According to PBEsol, layered hexagonal (held flat) ZnO with Sr on 4.17% of the cation sites (stress-free, one quasi-random Zn46Sr2O48 cell) (remark: not checked against measurements) has an energy relative to the wurtzite phase of 126.2 meV per formula unit. At the LAK + Boltzmann transport with a constant relaxation time level, YMgAg in P-62m (r2SCAN structure) (remark: the same calculation in r2SCAN missed its lab check on Hall coefficients for a constant mean free path; so anisotropic that a polycrystal's value can lie far from the mean) shows an ordinary weak-field Hall coefficient at 295 K (negative if electron-like) (field along a) of 3.63 ×10⁻¹⁰ m³/C, an ordinary weak-field Hall coefficient at 295 K (negative if electron-like) (field along c) of 6.08 ×10⁻¹⁰ m³/C and an ordinary weak-field Hall coefficient at 295 K (negative if electron-like) (averaged over directions) of 4.45 ×10⁻¹⁰ m³/C. At the LAK on r2SCAN geometries level, an O atom (bonded to 2 In, 1 Ga and 1 Zn; 3.94 Å from the defect) at an O vacancy holding one H (charge +1; as H on metal; the missing O was bonded to 2 Ga and 1 Zn; nearest metals Ga at 1.8 Å, Ga at 2.0 Å, Zn at 2.7 Å, Zn at 2.9 Å and Zn at 3.2 Å) in non-crystalline InGaZnO4 formed by cooling at 3 kelvin per picosecond (remark: such values missed their lab check; a learned potential made the glass; the sign means little, as η is near 1) shows a quadrupole coupling C_Q of ¹⁷O of -2.27 MHz. According to transition-state theory on rev-vdW-DF2//r2SCAN+rVV10, the reaction O-GaMe2* + H2O → O-GaMe(OH)* + CH4 (co-reactant's ligand exchange; following O-H* + GaMe3 → O-GaMe2* + CH4; the grafted Ga is bonded to one O and one OH of the surface) on wurtzite-phase ZnO(0001) ALD starting surface with 5.6 bridging hydroxyls (OH) per nm² (1.08 nm² cell) (remark: r2SCAN+rVV10 missed its lab check on barriers; the barrier may be largely the molecule's release from another site; the polar slab has an unscreened field) has a log10 of the rate of crossing the barrier in s⁻¹ (from the gas at 1 Torr, per free site, 200 °C) of 0.7, a log10 of the rate of crossing the barrier in s⁻¹ (from the gas at 1 Torr, per free site, 300 °C) of 0.8, a log10 of the rate of crossing the barrier in s⁻¹ (from the gas at 1 Torr, per free site, 400 °C) of 0.9, a log10 of the rate constant of crossing the barrier in s⁻¹ (from the adsorbed state, 100 °C) of -2.2, a log10 of the rate constant of crossing the barrier in s⁻¹ (from the adsorbed state, 200 °C) of 1.0 and a log10 of the rate constant of crossing the barrier in s⁻¹ (from the adsorbed state, 300 °C) of 3.1. According to transition-state theory on HSE06-D3(BJ)//r2SCAN+rVV10, the reaction Mo(PhEt)2 → Mo(PhEt)* + PhEt (with further changes of bonds; Mo(PhEt)2 = bis(ethylbenzene)molybdenum) on Si(100)-(2×1), with one H on each dimer atom (1.18 nm² cell, gas at 10 Pa) (remark: r2SCAN+rVV10 missed its lab check on sticking probabilities; a lower path may exist; an electron probably moves on adsorption; crowded by its periodic images; from a constrained structure, not a true saddle; with estimated vibrations) has a Arrhenius activation energy of the reaction from the adsorbed state (250 °C) of 2.20 eV and a log10 of the rate constant of the reaction from the adsorbed state in s⁻¹ (250 °C) of -8.9. According to rev-vdW-DF2, atomic Cl on the mixed Al/Rh-terminated RhAl(110) surface has a shortest bond from adsorbate Cl to surface Al of 2.34 Å and a shortest bond from adsorbate Cl to surface Rh of 2.63 Å. At the LAK on r2SCAN geometries level, an O atom (neighbours Zn at 1.95 Å (which has 4 O), In at 2.14 Å (5 O), In at 2.17 Å (5 O), In at 2.33 Å (6 O); 2.84 Å from the defect) at an O vacancy (charge +1; the missing O was bonded to 3 In and 1 Zn; nearest metals In at 2.1 Å, In at 2.3 Å, Zn at 2.6 Å, In at 2.7 Å and Zn at 2.9 Å) in amorphous In-Ga-Zn oxide (In:Ga:Zn = 3:1:1) (remark: not checked against measurements; a learned potential made the glass; it may ionize in a larger cell; this form is never the stable one in HSE06) shows an isotropic ¹⁷O hyperfine coupling of -113 MHz, a principal ¹⁷O hyperfine value (smallest in size) of -105 MHz, a principal ¹⁷O hyperfine value (middle in size) of -105 MHz and a principal ¹⁷O hyperfine value (largest in size) of -129 MHz. According to HSE06, interstitial H inside the layer of free-standing monolayer InSe (remark: not checked against measurements) has a formation energy when neutral (from H2 gas) of 1.54 eV.